Calculated properties

When amorphous HfO₂ covered by largely disordered RhTi, with 4.5 interfacial O atoms per nm² is calculated with r²SCAN with HSE06 band edges (remark: a learned potential made the glass; doubtful), the hole injection barrier is 4.048 eV.
We ran r²SCAN+rVV10 on TaN(11-20) (P-6m2) on top of CaNb₂O₄(010) (Pbcm) and found that its shortest film–substrate distance is 2.65 Å and its potential step due to the interface dipole is 2.27 eV.
We ran r2SCAN on amorphous Al₂O₃ covered by crystalline ScY (remark: a learned potential made the glass) and found that its work function Φ of the detached electrode is 3.082 eV and its unrelaxed work of adhesion is 4.849 J/m^2.
We ran r²SCAN+rVV10 with HSE06 band edges on 1L-PbFI/1L-TiNBr (remark: this method failed a lab check: barrier for holes) and found that its VBO (TiNBr − PbFI) is -0.023 eV.
When amorphous ZrO₂ covered by largely disordered Cu₃Tl, with 2 interfacial O atoms per nm² is calculated with r²SCAN with HSE06 band edges (remark: a learned potential made the glass; doubtful), the hole injection barrier is 3.326 eV.
When 1L-GeBi₂Te₄/1L-SnSe₂ is calculated with r²SCAN+rVV10 with HSE06 band edges (remark: this method failed a lab check: barrier for holes), the VBO (SnSe₂ − GeBi₂Te₄) is -1.002 eV.
We ran HSE06 on substitutional As on the Si site at the Ti₅Si₃(0001)/Si(111) interface (areal density 1.95 × 10¹⁴ cm⁻²) (remark: another sort of site lies lower; an idealized interface; the same calculation in r2SCAN failed its lab check) and found that its n-type Schottky barrier height is 0.64 eV and its Schottky barrier height for holes is 0.52 eV.
When Mg₃P₂(110) (Ia-3) on MnF₂(100) (P4₂/mnm) is calculated with r²SCAN+rVV10 with HSE06 band edges, the VBO (Mg₃P₂ − MnF₂) is 1.90 eV and the CBO (Mg₃P₂ − MnF₂) is -0.69 eV.
When amorphous B2Hf2O7 on GaN is calculated with dielectric-dependent PBE0 (remark: a learned potential made the glass), the calculated insulator band gap is 7.322 eV.
When the interface between amorphous Hf₀.₅Ti₀.₅O₁.₇₁N₀.₁₉ and GaN is calculated with r2SCAN (remark: a learned potential made the glass), the insulator mass density ρ is 6.417 g cm⁻³ and the ε∞ of the gate dielectric is 4.848.
We ran r²SCAN+rVV10 with HSE06 band edges on YCuO₂(10-10) (P6₃/mmc) on MgSe(100) (Fm-3m) and found that its VBO (YCuO₂ − MgSe) is -0.59 eV and its CBO (YCuO₂ − MgSe) is 0.80 eV.
When the Ga₀.₃₁₂₅Al₀.₆₈₇₅Sb/AlSb₀.₈₇₅As₀.₁₂₅ heterojunction, pseudomorphic on InAs(001) is calculated with HSE06 + spin-orbit coupling, the CBO (AlSb0.875As0.125 − Ga0.3125Al0.6875Sb) is -0.026 eV, the VBO (Ga0.3125Al0.6875Sb − AlSb0.875As0.125) is 0.224 eV, the calculated bandgap of Ga0.3125Al0.6875Sb is 1.298 eV and the calculated bandgap of AlSb0.875As0.125 is 1.497 eV.